Relaxed structures from a DFT study of interstitial Mn in Al4Sb3As (P-43m)

They can include metastable forms and reference structures, such as a clean host or a free molecule. Learned potentials proposed many of the starting structures, and made any amorphous part.

A periodic cell (Al48As12MnSb36, charge +1, atomic moments summing to 3.7 μB), relaxed in r2SCAN+rVV10:
97
Lattice="6.0351 12.0703 6.0351 6.0351 6.0351 -12.0703 -6.0351 12.0703 -6.0351" pbc="T T T"
Sb 0.006 15.088 -15.082
Al 1.439 16.664 -13.509
Sb 3.02 9.052 -12.062
Sb 3.013 15.088 -12.071
As -0.008 18.088 -12.06
Sb 3.024 21.105 -12.081
Al 4.592 10.638 -10.633
Al 1.443 13.515 -10.626
Al -1.459 16.644 -10.617
Al 4.574 16.645 -10.607
Al 1.433 19.535 -10.628
Al 4.597 22.706 -10.628
Sb 3.016 6.038 -9.05
Sb 6.045 9.035 -9.057
Sb -3.016 12.071 -9.054
Sb 3.019 12.065 -9.055
Sb 3.014 18.108 -9.052
Sb 0.009 21.116 -9.054
Sb 6.03 21.121 -9.053
Sb 3.022 24.133 -9.054
Sb -0.003 15.078 -9.048
Sb 6.03 15.083 -9.043
Al 4.589 7.462 -7.469
Al 1.454 10.608 -7.494
Al 7.483 10.681 -7.485
Al -1.432 13.495 -7.484
Al 4.58 13.513 -7.483
Al 1.452 16.644 -7.489
Al 7.479 16.66 -7.482
Al 4.586 19.553 -7.481
Al 1.45 22.691 -7.482
Al 7.48 22.693 -7.481
Al 4.591 25.586 -7.483
Sb 3.023 9.042 -6.038
Sb -3.012 9.053 -6.03
As 0.01 12.052 -6.044
As 6.026 12.066 -6.022
Sb -3.022 15.069 -6.035
Sb 3.018 15.082 -6.028
Sb 9.046 15.084 -6.033
As 0.013 18.102 -6.044
As 6.033 18.102 -6.034
Sb 3.019 21.119 -6.034
As 6.034 24.135 -6.034
Sb 3.017 27.15 -6.039
Al -4.646 13.459 -4.651
Al 1.444 7.48 -4.592
Al -1.439 10.628 -4.597
Al 4.582 10.608 -4.583
Al 1.447 13.498 -4.607
Al 7.486 13.517 -4.582
Al 10.606 16.644 -4.574
Al -1.447 16.714 -4.589
Al 4.589 16.657 -4.585
Al 1.453 19.552 -4.584
Al 7.478 19.553 -4.589
Al 4.587 22.692 -4.588
Sb 0.008 3.017 -3.015
Sb 3.016 6.03 -3.016
Sb -0.002 9.052 -3.021
Sb -3.017 12.095 -3.018
Sb 3.02 12.071 -3.021
Sb 0.001 15.069 -3.013
Sb 6.037 15.084 -3.016
Mn -3.006 15.155 -3.037
Sb 3.017 18.099 -3.014
Sb 0.001 21.119 -3.023
Sb 6.031 21.116 -3.018
Al -1.459 7.491 -1.458
Al 4.589 7.478 -1.456
Al 1.463 10.609 -1.462
Al 1.46 22.68 -1.463
Al 1.436 4.604 -1.445
Al -1.386 13.459 -1.393
Al 4.59 13.518 -1.45
Al 1.445 16.672 -1.437
Al 7.482 16.657 -1.447
Al -1.42 19.573 -1.419
Al 4.588 19.551 -1.445
As -0.011 6.043 -0.01
Sb 3.029 9.048 -0.006
As 0.035 12.027 0.034
As 6.037 12.067 -0.003
Sb 3.018 15.087 -0.004
As 0.012 18.111 0.012
As 6.035 18.1 0
Al 1.417 7.508 1.415
Al 4.59 10.626 1.443
Al 7.482 13.518 1.442
Al 4.59 16.659 1.446
Al 1.458 13.529 1.458
Al 1.458 19.56 1.458
Sb 3.016 6.112 3.017
Sb 3.018 12.062 3.018
Sb 3.019 18.096 3.02
Al 4.575 13.53 4.575
As 6 12.029 6.002

A periodic cell (Al48As12MnSb36, charge -1, atomic moments summing to 3.8 μB), relaxed in r2SCAN+rVV10:
97
Lattice="6.0351 12.0703 6.0351 6.0351 6.0351 -12.0703 -6.0351 12.0703 -6.0351" pbc="T T T"
Al 1.437 16.653 -13.502
Al 4.566 19.545 -13.537
Sb 3.027 9.048 -12.069
As 0.007 12.069 -12.069
Sb -3.016 15.086 -12.069
Sb 3.023 15.086 -12.064
As -0.003 18.097 -12.06
As 6.027 18.103 -12.076
Sb 3.004 21.132 -12.074
Al 4.594 10.632 -10.621
Al 1.454 13.522 -10.626
Al -1.45 16.659 -10.615
Al 4.597 16.664 -10.623
Al 1.44 19.563 -10.629
Al 4.584 22.701 -10.626
Sb 3.026 6.038 -9.051
Sb 0.001 9.049 -9.052
Sb 3.023 12.067 -9.053
Sb 0.01 15.08 -9.054
Sb 6.039 15.071 -9.052
Sb 3.034 18.116 -9.071
Sb 6.037 21.125 -9.056
Sb 3.014 24.143 -9.053
Sb 6.041 9.054 -9.041
Sb -3.017 12.072 -9.045
Sb 6.028 27.154 -9.045
Al 4.594 7.489 -7.471
Al 1.455 10.623 -7.486
Al -1.434 13.523 -7.48
Al 4.581 13.527 -7.481
Al 1.478 16.669 -7.519
Al 7.481 16.655 -7.487
Al 4.587 19.561 -7.486
Al 1.444 22.694 -7.489
Al 7.486 22.695 -7.482
Al 4.586 25.586 -7.48
Al 7.409 10.67 -7.419
As 0.062 18.131 -6.095
As 0.001 6.035 -6.029
Sb 3.017 9.045 -6.026
As 0.009 12.062 -6.039
As 5.976 12.097 -5.971
Sb -3.005 15.089 -6.036
Sb 3.017 15.09 -6.046
Sb 9.047 15.072 -6.038
As 6.035 18.103 -6.036
Sb 3.028 21.136 -6.036
Al -1.385 16.704 -4.662
Al 1.445 7.487 -4.583
Al -1.434 10.619 -4.6
Al 4.553 10.633 -4.556
Al -4.569 13.511 -4.576
Al 1.442 13.528 -4.598
Al 7.467 13.532 -4.573
Al 4.582 16.659 -4.591
Al 10.616 16.652 -4.592
Al 1.462 19.566 -4.605
Al 7.485 19.556 -4.588
Al 4.592 22.707 -4.584
Sb 0.003 3.012 -3.008
Sb -3.017 6.036 -3.016
Sb 3.018 6.034 -3.012
Sb 0.005 9.051 -3.014
Sb 6.026 9.054 -3.019
Sb -3.017 12.001 -3.017
Sb 2.998 12.081 -3.001
Mn -3.01 15.073 -3.024
Sb -0.004 15.096 -3.028
Sb 6.034 15.101 -3.007
Sb -3.021 18.022 -3.019
Sb 3.015 18.107 -3.021
Sb -0.003 21.106 -3.024
Al 4.59 7.494 -1.456
Al 1.443 16.666 -1.451
Al -1.461 19.53 -1.461
Al 4.59 19.55 -1.45
Al 1.442 22.687 -1.456
Al 1.449 4.599 -1.445
Al -1.448 7.491 -1.449
Al 1.444 10.63 -1.44
Al 4.584 13.526 -1.448
Al 7.487 16.673 -1.444
As 0 6.032 -0.001
Sb 3.018 9.04 0.002
As 6.035 12.068 -0.001
Sb 3.014 15.091 0.003
As 0.002 18.107 0.003
Sb 3.023 21.118 -0.008
As 0.006 24.124 0.006
Al 4.584 10.62 1.445
Al 1.439 13.515 1.439
Al 7.484 13.521 1.448
Al 1.449 19.564 1.449
Al 1.456 7.463 1.453
Al 4.59 16.661 1.452
Sb 3.014 12.072 3.014
Al 4.592 13.506 4.592

A periodic cell (Al48As12MnSb36, atomic moments summing to 4.1 μB), relaxed in r2SCAN+rVV10 with forces of up to 0.13 eV/Å left:
97
Lattice="6.0351 12.0703 6.0351 6.0351 6.0351 -12.0703 -6.0351 12.0703 -6.0351" pbc="T T T"
Sb 0.004 15.093 -15.087
Sb 3.016 18.153 -15.086
Al 1.451 16.671 -13.521
Sb 3.029 9.05 -12.064
As 0.007 12.074 -12.071
Sb -3.013 15.087 -12.074
Sb 3.022 15.095 -12.069
As 0.002 18.104 -12.066
Sb 3.018 21.106 -12.092
Al 4.602 10.63 -10.615
Al 1.45 13.523 -10.623
Al 4.588 16.643 -10.598
Al -1.448 16.659 -10.62
Al 1.447 19.55 -10.622
Al 4.585 22.7 -10.633
Sb 3.02 6.036 -9.054
Sb 9.052 12.129 -9.051
Sb 3.03 18.109 -9.061
Sb 6.032 21.119 -9.058
Sb 3.018 24.142 -9.056
Sb 6.063 9.036 -9.047
Sb 3.023 12.072 -9.048
Sb 0.003 15.086 -9.047
Sb 6.022 15.07 -9.032
Al 4.589 7.476 -7.481
Al 1.449 10.621 -7.487
Al 7.471 10.699 -7.468
Al -1.443 13.509 -7.487
Al 4.574 13.519 -7.462
Al 1.466 16.663 -7.504
Al 7.479 16.654 -7.481
Al 4.587 19.554 -7.481
Al 1.452 22.694 -7.485
Al 7.483 22.693 -7.482
Al 4.592 25.589 -7.486
As 0.032 18.107 -6.066
As 0.001 6.04 -6.03
Sb -3.015 9.06 -6.032
Sb 3.024 9.053 -6.035
As 0.005 12.066 -6.036
As 5.998 12.08 -5.994
Sb -3.016 15.071 -6.028
Sb 3.009 15.094 -6.032
Sb 9.037 15.072 -6.027
As 6.035 18.102 -6.034
Sb 3.026 21.127 -6.032
Al -4.651 13.46 -4.66
Al 1.448 7.49 -4.588
Al -1.449 10.638 -4.583
Al 4.566 10.626 -4.565
Al 1.449 13.511 -4.591
Al 7.467 13.521 -4.576
Al 10.598 16.637 -4.587
Al -1.439 16.717 -4.593
Al 4.586 16.66 -4.585
Al 1.456 19.552 -4.606
Al 7.481 19.554 -4.588
Al 4.592 22.701 -4.59
Sb 0.005 3.015 -3.012
Sb -3.016 6.03 -3.016
Sb 3.021 6.039 -3.013
Sb 0.002 9.059 -3.014
Sb 6.04 9.058 -3.024
Sb 3.008 12.074 -3.004
Sb -0.004 15.071 -3.014
Sb 6.038 15.095 -3.008
Mn -3.005 15.157 -3.025
Sb 3.014 18.108 -3.02
Sb 0.007 21.106 -3.035
Sb 6.031 21.12 -3.016
Sb 3.016 24.14 -3.018
Al -1.451 7.489 -1.453
Al 4.61 7.481 -1.462
Al 1.449 22.671 -1.475
Al 1.449 4.597 -1.442
Al 1.471 10.608 -1.447
Al -1.375 13.457 -1.386
Al 4.589 13.52 -1.449
Al 1.441 16.669 -1.449
Al 7.484 16.667 -1.444
Al -1.434 19.567 -1.435
Al 4.584 19.554 -1.445
As -0.003 6.042 -0.004
Sb 3.038 9.034 -0.013
As 0.043 12.012 0.045
As 6.036 12.067 -0.002
Sb 3.011 15.084 -0.004
As 0.006 18.113 0.007
Al 1.433 7.502 1.434
Al 4.59 10.619 1.443
Al 7.484 13.52 1.443
Al 4.588 16.659 1.444
Al 1.457 13.515 1.457
Al 1.453 19.561 1.451
Sb 3.018 12.063 3.018
Al 4.58 13.514 4.576
As 5.993 12.007 5.991

A periodic cell (Al48As12MnSb36, charge +2, atomic moments summing to 4.4 μB), relaxed in r2SCAN+rVV10:
97
Lattice="6.0351 12.0703 6.0351 6.0351 6.0351 -12.0703 -6.0351 12.0703 -6.0351" pbc="T T T"
Al 1.369 19.48 -16.733
Sb 0.005 15.093 -15.082
Al 4.569 13.533 -13.533
Al 1.421 16.659 -13.49
Sb 3.014 9.054 -12.062
As -0.001 12.073 -12.067
As 6.019 12.086 -12.084
Sb 3.014 15.093 -12.07
As -0.014 18.095 -12.054
Sb 3.023 21.122 -12.072
Al 4.575 10.655 -10.649
Al 1.441 13.52 -10.627
Al -1.465 16.644 -10.617
Al 4.579 16.639 -10.605
Al 1.426 19.532 -10.62
Al 4.617 22.72 -10.613
Sb 3.017 6.042 -9.054
Sb 6.034 9.054 -9.056
Sb -3.022 12.077 -9.05
Sb 3.015 12.069 -9.052
Sb 3.027 18.114 -9.055
Sb 0.012 21.133 -9.059
Sb 3.023 24.137 -9.053
Sb -0.005 15.083 -9.048
Sb 6.043 15.078 -9.041
Sb 6.033 21.122 -9.046
Sb 9.053 24.133 -9.05
Al 4.581 7.46 -7.461
Al 1.451 10.607 -7.498
Al -1.428 13.495 -7.488
Al 4.561 13.535 -7.489
Al 1.462 16.648 -7.506
Al 7.478 16.667 -7.479
Al 4.589 19.558 -7.473
Al 10.602 19.576 -7.501
Al 1.452 22.7 -7.478
Al 7.478 22.704 -7.477
Al 4.593 25.59 -7.48
Al 7.408 10.694 -7.411
As 0.046 18.147 -6.08
As 12.021 18.06 -6.082
As 0.001 6.038 -6.034
Sb 3.02 9.048 -6.038
Sb -3.014 9.058 -6.029
As 0.014 12.06 -6.047
As 5.99 12.112 -5.99
Sb -3.023 15.089 -6.034
Sb 3.011 15.098 -6.022
Sb 9.046 15.078 -6.046
As 6.034 18.106 -6.031
Sb 3.024 21.132 -6.034
Al -1.376 16.729 -4.663
Al 1.441 7.485 -4.592
Al -1.421 10.623 -4.612
Al 4.565 10.613 -4.573
Al 1.451 13.496 -4.61
Al 7.493 13.537 -4.565
Al 10.602 16.639 -4.575
Al 4.593 16.665 -4.583
Al 1.47 19.572 -4.577
Al 7.474 19.558 -4.586
Al 4.591 22.703 -4.584
Sb 0.006 3.018 -3.019
Sb 3.014 6.034 -3.017
Sb -0.002 9.057 -3.017
Sb -3.019 12.071 -3.017
Sb 3.014 12.078 -3.007
Mn -3.019 15.086 -3.02
Sb -0.002 15.087 -3.014
Sb 6.036 15.097 -3.01
Sb -3.019 18.098 -3.018
Sb 3.017 18.102 -3.012
Sb -0.012 21.113 -3.024
Sb 6.026 21.118 -3.018
Al 1.418 4.619 -1.458
Al 4.581 7.499 -1.475
Al 1.465 10.603 -1.455
Al 1.458 22.674 -1.467
Al -1.373 13.442 -1.375
Al 4.597 13.523 -1.447
Al 1.457 16.684 -1.419
Al 7.484 16.668 -1.442
Al -1.423 19.555 -1.423
Al 4.588 19.555 -1.441
Sb 3.03 9.042 0.009
As 0.048 12.026 0.049
As 6.038 12.071 -0.001
Sb 3.024 15.087 -0.001
Sb 9.051 15.084 -0.006
As 0.016 18.118 0.017
Al 1.421 7.489 1.421
Al 4.592 10.632 1.443
Al 7.483 13.523 1.44
Al 4.591 16.668 1.445
Al 1.467 13.539 1.467
Al 1.463 19.567 1.464
Sb 3.019 12.06 3.019

A periodic cell (Al48As12MnSb36, charge +1, atomic moments summing to 3.8 μB), relaxed in r2SCAN+rVV10:
97
Lattice="6.0351 12.0703 6.0351 6.0351 6.0351 -12.0703 -6.0351 12.0703 -6.0351" pbc="T T T"
Sb 0.004 15.088 -15.087
Al 1.437 16.66 -13.509
Sb 3.017 9.051 -12.065
Sb 3.014 15.089 -12.074
As -0.008 18.092 -12.062
Sb 3.024 21.11 -12.085
Al 4.591 10.632 -10.633
Al 1.444 13.512 -10.627
Al -1.461 16.64 -10.619
Al 4.573 16.644 -10.607
Al 1.435 19.535 -10.626
Al 4.597 22.703 -10.625
Sb 3.015 6.037 -9.053
Sb 6.05 9.039 -9.058
Sb 3.02 12.066 -9.055
Sb 9.05 12.147 -9.052
Sb -0.003 15.08 -9.05
Sb 0.01 21.119 -9.053
Sb 6.031 21.121 -9.055
Sb 3.02 24.135 -9.054
Sb 6.033 15.089 -9.043
Sb 3.016 18.11 -9.05
Al 4.589 7.462 -7.472
Al 1.452 10.604 -7.497
Al 7.479 10.685 -7.479
Al -1.435 13.493 -7.486
Al 4.581 13.516 -7.484
Al 1.453 16.643 -7.488
Al 7.483 16.662 -7.48
Al 4.587 19.555 -7.478
Al 1.452 22.691 -7.479
Al 7.481 22.691 -7.481
Al 4.592 25.584 -7.483
Sb 3.021 9.045 -6.039
Sb -3.016 9.052 -6.031
As 0.01 12.055 -6.045
As 6.023 12.072 -6.019
Sb -3.025 15.07 -6.038
Sb 3.018 15.086 -6.028
Sb 9.046 15.088 -6.033
As 0.01 18.102 -6.042
As 6.033 18.103 -6.035
Sb 3.017 21.12 -6.032
As 6.034 24.134 -6.035
Al -4.643 13.456 -4.65
Al 1.444 7.477 -4.591
Al -1.439 10.626 -4.598
Al 4.582 10.606 -4.58
Al 1.449 13.496 -4.603
Al 7.489 13.518 -4.58
Al 10.608 16.643 -4.573
Al -1.449 16.708 -4.589
Al 4.592 16.656 -4.584
Al 1.453 19.552 -4.581
Al 7.48 19.551 -4.588
Al 4.588 22.69 -4.588
Sb 0.004 3.016 -3.019
Sb 3.016 6.032 -3.017
Sb -0.003 9.054 -3.022
Sb -3.017 12.094 -3.017
Sb 3.023 12.074 -3.019
Sb 0.002 15.073 -3.011
Sb 6.039 15.087 -3.018
Mn -3.005 15.161 -3.037
Sb 3.018 18.102 -3.017
Sb 0.001 21.123 -3.024
Sb 6.027 21.113 -3.022
Sb 3.017 24.14 -3.022
Al -1.459 7.485 -1.459
Al 4.588 7.478 -1.453
Al 1.464 10.609 -1.462
Al 1.462 22.678 -1.462
Al 1.435 4.599 -1.448
Al -1.385 13.458 -1.394
Al 4.592 13.52 -1.448
Al 1.449 16.671 -1.437
Al 7.484 16.656 -1.447
Al 4.587 19.549 -1.443
Al -1.42 19.575 -1.419
As -0.008 6.041 -0.008
Sb 3.028 9.053 -0.003
As 0.033 12.03 0.033
As 6.036 12.068 -0.002
Sb 3.017 15.087 -0.004
Sb 9.049 15.078 -0.008
As 0.008 18.11 0.007
As 6.036 18.1 -0.001
Al 1.419 7.506 1.419
Al 4.59 10.627 1.447
Al 7.482 13.516 1.445
Al 4.59 16.656 1.445
Al 1.46 13.526 1.459
Al 1.457 19.555 1.458
Sb 3.018 12.066 3.018
Sb 3.017 18.094 3.016
Al 4.576 13.528 4.576
As 6.002 12.03 6.002

A periodic cell (Al48As12MnSb36, charge +2, atomic moments summing to 4.5 μB), relaxed in r2SCAN+rVV10:
97
Lattice="6.0351 12.0703 6.0351 6.0351 6.0351 -12.0703 -6.0351 12.0703 -6.0351" pbc="T T T"
Al 1.371 19.48 -16.732
Sb 0.003 15.092 -15.086
Al 4.569 13.527 -13.535
Al 1.421 16.656 -13.492
Sb 3.011 9.052 -12.066
As -0.001 12.072 -12.069
As 6.022 12.084 -12.081
Sb 3.014 15.094 -12.07
As -0.014 18.096 -12.055
Sb 3.02 21.125 -12.073
Al 4.579 10.645 -10.649
Al 1.441 13.515 -10.626
Al -1.468 16.639 -10.618
Al 4.58 16.637 -10.604
Al 1.427 19.532 -10.618
Al 4.613 22.718 -10.612
Al 7.497 25.598 -10.606
Sb 6.036 9.053 -9.052
Sb 3.019 12.069 -9.055
Sb 3.031 18.12 -9.056
Sb 0.014 21.138 -9.057
Sb 6.032 21.124 -9.05
Sb 3.02 24.14 -9.052
Sb -0.005 15.087 -9.05
Sb 6.046 15.083 -9.04
Al 4.578 7.456 -7.464
Al 1.451 10.603 -7.502
Al -1.431 13.491 -7.49
Al 4.563 13.535 -7.489
Al 1.465 16.65 -7.506
Al 7.483 16.668 -7.477
Al 4.59 19.562 -7.471
Al 1.454 22.7 -7.474
Al 7.479 22.699 -7.478
Al 4.593 25.588 -7.48
Al 7.408 10.694 -7.41
As 0.045 18.149 -6.079
As 12.024 18.062 -6.079
As -0.001 6.037 -6.034
Sb 3.019 9.05 -6.038
Sb -3.018 9.057 -6.03
As 0.013 12.061 -6.048
As 5.991 12.113 -5.989
Sb -3.02 15.088 -6.033
Sb 3.013 15.103 -6.021
Sb 9.044 15.08 -6.045
As 6.035 18.107 -6.033
Sb 3.024 21.135 -6.031
Al -1.375 16.729 -4.662
Al 1.441 7.48 -4.591
Al -1.425 10.622 -4.613
Al 4.563 10.614 -4.57
Al 1.451 13.497 -4.608
Al 7.495 13.537 -4.563
Al 10.604 16.636 -4.576
Al 4.596 16.665 -4.58
Al 1.471 19.573 -4.574
Al 7.476 19.555 -4.585
Al 4.592 22.702 -4.583
Sb 3.015 6.034 -3.015
Sb -0.003 9.06 -3.019
Sb -3.019 12.075 -3.017
Sb 3.013 12.085 -3.004
Mn -3.02 15.086 -3.02
Sb -0.003 15.091 -3.015
Sb 6.038 15.1 -3.011
Sb -3.016 18.099 -3.017
Sb 3.018 18.105 -3.015
Sb 9.051 18.108 -3.025
Sb -0.01 21.116 -3.025
Sb 6.023 21.117 -3.022
Sb 3.009 24.143 -3.018
Al 1.419 4.611 -1.455
Al 4.58 7.501 -1.472
Al 1.466 10.602 -1.454
Al 1.458 22.672 -1.465
Al -1.375 13.445 -1.375
Al 4.599 13.527 -1.444
Al 1.458 16.683 -1.422
Al 7.485 16.667 -1.442
Al -1.425 19.556 -1.424
Al 4.588 19.553 -1.44
Sb 3.03 9.048 0.011
As 0.045 12.029 0.046
As 6.037 12.072 0
Sb 3.019 15.089 -0.003
Sb 9.046 15.082 -0.011
As 0.012 18.116 0.013
Al 1.426 7.486 1.426
Al 4.593 10.633 1.448
Al 7.483 13.52 1.443
Al 4.59 16.664 1.445
Al 1.468 13.537 1.469
Sb 3.018 12.066 3.019
Sb 6.037 15.088 3.012
Sb 3.015 18.096 3.017
Al 4.568 13.539 4.57

A periodic cell (Al48As12MnSb36, charge +1, atomic moments summing to 3.8 μB), relaxed in r2SCAN+rVV10 with forces of up to 0.16 eV/Å left:
97
Lattice="6.0351 12.0703 6.0351 6.0351 6.0351 -12.0703 -6.0351 12.0703 -6.0351" pbc="T T T"
Sb 3.019 18.109 -15.082
Sb 3.017 24.131 -15.079
Al 1.457 16.644 -13.528
Sb 3.027 9.051 -12.067
As 0.013 12.078 -12.057
Sb 3.026 15.083 -12.069
As -0.028 18.076 -12.1
Sb 3.024 21.119 -12.036
Al 1.41 19.487 -10.663
Al 4.662 22.736 -10.671
Al 4.597 10.627 -10.62
Al 1.462 13.526 -10.61
Al -1.457 16.645 -10.614
Al 4.615 16.649 -10.646
Sb 6.039 15.082 -9.052
Sb 3.003 18.06 -9.068
Sb 6.078 21.138 -9.067
Sb 6.027 27.149 -9.052
Sb 0.005 9.049 -9.042
Sb 6.045 9.05 -9.045
Sb -3.016 12.069 -9.043
Sb 3.022 12.062 -9.048
Sb 0.002 15.084 -9.046
Sb 0.034 21.116 -9.047
Sb 3.024 24.098 -9.046
Mn 3.159 21.018 -8.917
Al 4.574 7.494 -7.496
Al 1.45 10.628 -7.474
Al 7.475 10.632 -7.472
Al -1.444 13.517 -7.477
Al 4.582 13.521 -7.489
Al 1.426 16.649 -7.457
Al 7.488 16.649 -7.487
Al 4.612 19.519 -7.458
Al 7.498 22.717 -7.458
Al 4.599 25.579 -7.472
Al 1.404 22.731 -7.41
As 0.004 6.032 -6.031
Sb -3.008 9.056 -6.03
Sb 3.024 9.052 -6.026
As -6.032 12.067 -6.033
As 0.001 12.068 -6.029
As 6.032 12.074 -6.038
Sb -3.015 15.082 -6.034
Sb 3.018 15.082 -6.032
Sb 9.053 15.081 -6.022
As -0.009 18.093 -6.02
As 6.047 18.095 -6.025
Sb 3.009 21.137 -5.991
Sb 3.019 27.148 -6.042
Al 1.449 7.484 -4.587
Al -1.442 10.628 -4.581
Al 4.599 10.631 -4.595
Al -4.586 13.519 -4.589
Al 1.448 13.512 -4.587
Al 7.477 13.506 -4.593
Al -1.456 16.645 -4.577
Al 4.583 16.65 -4.585
Al 10.625 16.663 -4.588
Al 1.428 19.532 -4.578
Al 7.488 19.567 -4.583
Al 4.614 22.719 -4.569
Sb 0.006 3.02 -3.01
Sb -3.01 6.032 -3.015
Sb 3.024 6.039 -3.015
Sb 0.003 9.047 -3.017
Sb 3.026 12.062 -3.018
Sb 0.002 15.078 -3.011
Sb 6.047 15.082 -3.019
Sb 3.024 18.104 -3.016
Sb 9.05 18.102 -3.02
Sb 0.005 21.122 -3.016
Al 1.459 10.61 -1.457
Al 4.577 13.533 -1.461
Al 1.458 16.649 -1.456
Al -1.459 19.567 -1.459
Al 1.455 4.592 -1.444
Al -1.441 7.481 -1.447
Al 4.597 7.472 -1.437
Al -1.438 13.508 -1.441
Al 7.483 16.661 -1.446
Al 4.589 19.554 -1.441
Al 1.45 22.691 -1.442
As 0.005 6.032 0.001
Sb 3.026 9.042 0
As 0.015 12.058 -0.011
As 6.006 12.102 0.025
Sb 3.02 15.087 0.006
As 0.03 18.138 -0.031
Al 1.449 7.477 1.447
Al 1.458 13.495 1.426
Al 4.595 16.657 1.45
Al 4.582 10.615 1.454
Al 7.493 13.529 1.461
Al 1.463 19.565 1.457
Sb 3.021 12.067 3.023
Al 4.594 13.519 4.588

A periodic cell (Al24As6MnSb18, charge +1, atomic moments summing to 3.9 μB), relaxed in r2SCAN+rVV10 with forces of up to 0.15 eV/Å left:
49
Lattice="-6.0351 -6.0351 6.0351 -6.0351 6.0351 6.0351 -6.0351 0 -12.0703" pbc="T T T"
Al -7.53 1.398 -7.57
Sb -9.076 -3.036 -6.051
As -6.037 -0.027 -6.085
Sb -9.087 3.016 -6.072
Al -10.642 -4.616 -4.613
Al -7.515 -1.476 -4.587
Al -10.679 1.389 -4.605
Al -4.562 1.379 -4.577
Mn -7.528 1.383 -4.509
Sb -12.101 -3.05 -3.048
Sb -9.179 -0.1 -2.959
Sb -3.031 -0.074 -3.013
Sb -12.099 2.988 -3.04
Al -4.613 -1.499 -1.45
Al -13.553 1.426 -1.471
Al -7.488 1.377 -1.482
Al -10.605 4.514 -1.491
Al -10.731 -1.555 -1.365
Sb -9.065 -3.065 0.001
As -12.101 0.002 -0.014
As -6.059 -0.046 -0.022
Sb -9.05 2.965 -0.026
Al -7.508 -1.478 1.435
Al -13.542 -1.41 1.437
Al -10.639 1.424 1.439
Al -4.618 1.405 1.429
Al -7.499 4.542 1.43
Sb -6.069 -3.052 3.003
Sb -12.045 -2.98 3.015
Sb -3.067 -0.069 2.989
Sb -15.124 -0.01 3.015
Sb -9.078 -0.031 2.998
Sb -12.092 2.991 3.002
Sb -6.067 2.962 2.996
Al -4.672 4.589 4.538
Al -7.508 -4.622 4.562
Al -4.629 -1.493 4.575
Al -13.528 1.415 4.569
Al -7.516 1.416 4.578
Al -10.587 -1.429 4.651
Sb -9.065 -3.074 6.036
As -12.101 -0.024 6.036
As -6.072 -0.044 6.013
Sb -9.081 2.972 6.028
As -6.07 6.011 6.031
Al -7.516 -1.475 7.47
Al -10.649 1.42 7.484
Al -7.512 4.547 7.458
Sb -9.079 -0.036 9.046

A periodic cell (Al24As6MnSb18, charge +1, atomic moments summing to 3.8 μB), relaxed in r2SCAN+rVV10:
49
Lattice="-6.0351 -6.0351 6.0351 -6.0351 6.0351 6.0351 -6.0351 0 -12.0703" pbc="T T T"
Sb -9.039 -0.035 -9.02
Al -10.611 -1.476 -7.452
Al -7.492 1.444 -7.461
Al -10.601 4.575 -7.456
Sb -9.059 -3.059 -6.002
As -12.062 -0.031 -6.018
As -6.05 -0.023 -6.011
Sb -9.058 2.999 -5.992
As -12.058 6.011 -6.018
Al -13.512 -1.474 -4.583
Al -7.51 -1.474 -4.565
Al -10.617 1.407 -4.57
Al -4.652 1.496 -4.565
Al -13.519 4.578 -4.582
Al -10.641 -4.601 -4.544
Sb -2.986 -0.022 -3.053
Sb -12.086 -3.034 -2.994
Sb -9.059 -0.027 -2.979
Sb -12.112 2.956 -3.029
Sb -6.052 3.014 -2.962
Al -4.563 -1.47 -1.454
Al -10.655 -1.469 -1.428
Al -13.54 1.408 -1.422
Al -7.464 1.399 -1.423
Al -10.71 4.482 -1.435
Sb -9.047 -3.01 0.017
As -12.094 -0.028 0.03
As -5.995 -0.026 0.006
Sb -9.045 2.97 0.021
Mn -9.02 6.002 0.021
Al -13.527 -1.472 1.49
Al -7.435 -1.469 1.46
Al -10.629 1.398 1.461
Al -4.545 1.41 1.456
Al -7.371 4.482 1.469
Sb -6.004 -3.032 3.028
Sb -9.028 -0.026 3.012
Sb -12.04 3.017 2.996
Sb -15.1 -0.021 3.09
Sb -5.977 2.954 3.062
Al -7.443 -4.602 4.581
Al -10.577 -1.478 4.596
Al -7.472 1.407 4.605
Al -13.432 1.498 4.604
Sb -9.026 -3.057 6.036
As -12.031 -0.022 6.044
Sb -9.03 3.004 6.025
Al -10.595 1.451 7.495
Sb -9.051 -0.03 9.052
